With spin-polarised G0W0@HSE06 (with r²SCAN+U's spin-orbit coupling added), we obtain for CuMn(CO₃)₂ (C2/m) an exchange splitting of the conduction band minimum from G0W0 on top of HSE06 including spin-orbit coupling of 2.47 eV, a fundamental gap from one-shot GW on top of HSE06 including spin–orbit effects of 4.16 eV and a HSE06+G0W0+SOC energy of the lowest empty d level relative to the conduction band minimum of 0.00 eV.

Calculations on Cu₃SiO₄ (I-42m) with spin-polarised G0W0@HSE06 (with r²SCAN+U's spin-orbit coupling added) yield an exchange splitting of the conduction band minimum from G0W0 on top of HSE06 including spin-orbit coupling of 0.00 eV, a fundamental gap from one-shot GW on top of HSE06 including spin–orbit effects of 1.40 eV and a HSE06+G0W0+SOC energy of the lowest empty d level relative to the conduction band minimum of 0.00 eV.

Calculations on Li₄NbO₅ (P-1) (start: HSE06) with spin-polarised G0W0@HSE06 (with r²SCAN+U's spin-orbit coupling added) yield an exchange splitting of the conduction band minimum from G0W0 on top of HSE06 including spin-orbit coupling of 3.99 eV and a HSE06+G0W0+SOC energy of the lowest empty d level relative to the conduction band minimum of 3.98 eV.

Calculations on trirutile Ta₂VO₆ with spin-polarised G0W0@HSE06 (with PBEsol+U's spin-orbit coupling added) yield an exchange splitting of the conduction band minimum from G0W0 on top of HSE06 including spin-orbit coupling of 0.00 eV, a fundamental gap from one-shot GW on top of HSE06 including spin–orbit effects of 1.47 eV and a HSE06+G0W0+SOC energy of the lowest empty d level relative to the conduction band minimum of 0.00 eV.

Calculations on vanadium monosulfide (P6₃/mmc) with spin-polarised G0W0@HSE06 (with PBEsol+U's spin-orbit coupling added) yield an exchange splitting of the conduction band minimum from G0W0 on top of HSE06 including spin-orbit coupling of 0.00 eV, a fundamental gap from one-shot GW on top of HSE06 including spin–orbit effects of 2.56 eV and a HSE06+G0W0+SOC energy of the lowest empty d level relative to the conduction band minimum of 0.00 eV.

Calculations on Cu₂Cd₃O₅ (Immm) with spin-polarised G0W0@HSE06 (with r²SCAN+U's spin-orbit coupling added) yield an exchange splitting of the conduction band minimum from G0W0 on top of HSE06 including spin-orbit coupling of 0.00 eV, a fundamental gap from one-shot GW on top of HSE06 including spin–orbit effects of 1.84 eV and a HSE06+G0W0+SOC energy of the lowest empty d level relative to the conduction band minimum of 1.79 eV.